Calculated properties

[r²SCAN-D4//ωB97X-D3(BJ)] the gas-phase ligand exchange In(CH3)3 + SiH2Cl2 → InH(CH3)2 + SiHCl2CH3 (remark: not checked against measurements): reaction enthalpy at 298 K = -42.0 kJ/mol
[LDA] Gd-Nb co-doped m-HfO₂ (P21/c), 3.12 cat% Gd and 3.12 cat% Nb, fully relaxed Hf₃₀GdNbO₆₄ supercell, one special quasi-random structure: mean static permittivity (at fixed strain) = 17.9, lowest principal static permittivity (at fixed strain) = 14.5, middle principal static permittivity (at fixed strain) = 18.7, highest principal static permittivity (at fixed strain) = 20.7